Simulation summary

compound  space group  case  functional  remark  result
one niobium atom on an unsupported, defect-free monolayer of GaSe  -  -  rev-vdW-DF2 on r2SCAN+rVV10 geometries  the same calculation in r2SCAN+rVV10 missed its lab check; the top is a crossing of two electronic states; the highest hop lies on one face, not in the crossing  E_TS (through-sheet penetration, free atom = 0) -1.74 eV
zincblende Ge0.5Si0.5  F-43m, No. 216  silicon-site erbium, growth conditions Δμ_Er = 0 eV and Δμ_Si = 0 eV, measured from the elemental solids or gases  r2SCAN with HSE06 band edges  the guest's 4f shell is frozen; not checked against measurements  formation energy at the VBM for charge state -1 2.32 eV; formation energy with the Fermi level at midgap 1.77 eV
low-density amorphous structure of InGaZnO4 at 5.53 grams per cubic centimetre  -  O atom (bonded to 1 In and 2 Ga at 1.88 to 2.04 Å), sample 6, generated by quenching, no defect introduced  DFT (r2SCAN)  such values missed their lab check; a learned potential made the glass  ¹⁷O quadrupolar coupling constant C_Q 6.25 MHz; η (EFG) 0.23
gaseous AsH2(OtBu)⁻  -  doublet, anion of: (tert-butoxy)arsine  ωB97X-D3(BJ)  the ion is at best metastable  ZPE correction 3.748 eV
tetragonal rutile O2Sn  -  tin-site aluminum paired with oxygen-site fluorine, charge 0, atom: O with 1 Al at 1.93 Å and 2 Sn at 2.06 to 2.07 Å, 1.9 Å from the defect  HSE06 ΔSCF on r2SCAN geometries  such values missed their lab check  ΔE_B(O 1s) relative to the perfect crystal -0.35 eV
AlN:Sc (41.7 cat%), layered hexagonal structure with the layers fixed flat  -  in-plane lattice fixed to that of wurtzite (0001) at +3% biaxial strain, one Al28Sc20N48 special quasirandom structure  DFT (r2SCAN)  not checked against measurements  cell parameter a 3.406 Å; cell length c 4.385 Å
the gas-phase dissociative ionization e⁻ + SiMe(NMe2)3 → SiMe(NMe2)2⁺ + NMe2 + 2 e⁻  -  -  r2SCAN-D4//ωB97X-D3(BJ)  not checked against measurements  0 K thermochemical threshold energy 9.01 eV
Ti(NH2)F2 adsorbed on N/Ti-terminated TiN(100)  -  -  r2SCAN+rVV10//rev-vdW-DF2  the same calculation in rev-vdW-DF2 missed its lab check  energy of formation from Ti(s), HF(g), NH3(g) and H2(g) -5.64 eV
A15 AlNb3  -  geometry optimized at the r²SCAN level  HSE06 + Boltzmann transport with a constant relaxation time  the same calculation in r2SCAN missed its lab check on Hall coefficients for a constant mean free path; the lattice has imaginary phonons at 295 K in one or more functionals  ordinary R_H (295 K, B → 0) -0.553 ×10⁻¹⁰ m³/C
CaCd2Pd  Pnma, No. 62  r2SCAN-optimized geometry with lattice parameters c < a < b  r2SCAN + Boltzmann transport with a constant relaxation time  this method missed its lab check on Hall coefficients for a constant mean free path; the mean Hall coefficient's sign depends on the scattering that is assumed  weak-field ordinary Hall coefficient at 295 K with the magnetic field along the a axis -2.73 ×10⁻¹⁰ m³/C; ordinary R_H (B ∥ b, B → 0, 295 K) -0.931 ×10⁻¹⁰ m³/C; 295 K low-field ordinary Hall coefficient (B along c, electrons negative, holes positive) 2.54 ×10⁻¹⁰ m³/C; orientationally averaged weak-field ordinary Hall coefficient at 295 K -0.374 ×10⁻¹⁰ m³/C
Co  Fm-3m  interstitial N, ferromagnetic, under 1 bar of N2, if no compound forms  RPBE  this method missed its lab check on heats of solution  log10 of the nitrogen solubility (atoms per host atom) at 100 °C -14.2; log10 of the nitrogen solubility (atoms per host atom) at 400 °C -9.9; log10 of the nitrogen solubility (atoms per host atom) at 800 °C -7.8
missing O atom near the interface of amorphous Al2O3 with amorphous InGaZnO4  -  4.2 Å from interface 2 in a-Al2O3, coordinated by 3 Al  HISS  one site in one model; not converged with the cell's size; a lower structure may be missing; the same calculation in HSE06 missed its lab check  effective electron correlation energy, U_eff, of the defect in charge state +1 -1.49 eV
amorphous Al2O3 with an unpassivated surface  -  reaction Al* + NbCl5(g) → [1 Nb in Al's place, with 2 Cl adsorbed]* + AlCl3(g) at a top Al atom (originally bonded to 3 O), surface area of 1.11 nm² per cell  ωB97M-V//r2SCAN+rVV10  not checked against measurements; one patch of a glass that a learned potential made  reaction energy for the conversion step -2.01 eV
methylated amorphous SiO2 (a model of SiOCH), with 2.8 Si-CH3 and 1.4 OH per nm²  -  reaction C-H* + RuO4 → C-(RuO4·H)* at a full inhibitor layer of acetic acid (bound by AcOH + OH* → C2H3O2* + H2O; 0.7 per nm²), 1.45 nm² cell  optB88-vdW//r2SCAN+rVV10  not checked against measurements; one patch of a glass that a learned potential made; the slab may have a lower form  transition-state energy relative to the separated reactants 0.64 eV; transition-state energy relative to the adsorbed state 1.34 eV; ΔE_TS, inhibited minus uninhibited surface, each at its best site -0.05 eV; ΔE, separated reactants → adsorbed products -0.82 eV
Br-Si(100)(2×1) with one Si-Br bond on each dimer atom  -  one impact of a neutral 25 eV Ar atom, incident along the normal, on a line that passes 0.93 Å from Br 2.1 Å above the top and 0.70 Å from Si at the top, slab at 0 K  DFT (r2SCAN)  not checked against measurements; one trajectory, not a mean  permanent energy change of the relaxed substrate and any sputtered or scattered species at rest, referenced to the unbombarded substrate and free projectile 6.13 eV
gas-phase MoOCl3···SiH(CH3)3 adduct formed prior to ligand exchange to MoH(O)Cl2 and SiCl(CH3)3  -  doublet state  ωB97X-D3(BJ)  -  silicon–chlorine distance for the bond that the reaction forms 3.50 Å; Mayer bond order of the new Si–Cl bond made by the reaction 0.03